DFT results

Q: What does HSE06+D3 give for NOClF4 (I4cm, no. 108)?
A: The lattice parameter a is 6.072 Å, the c is 10.85 Å, the calculated density is 2.349 g cm⁻³, the mean nearest-neighbour (NN) spacing is 1.578 Å, the d_min(O–first shell) is 1.087 Å and the first-shell O bond distance (max.) is 1.087 Å.

Q: What does r2SCAN+D3(BJ) give for LiCoCl3 (Cmc21, no. 36)?
A: The m_h* (harmonic average over directions) is 3.585 m_e and the maximum spin magnetic moment on a single atom is 2.577 Bohr magnetons.